When Bi2Mg2Ca (space group P-3m1, trigonal) is calculated with PBE0@PBE, the theoretical band gap Eg is 1.6 eV.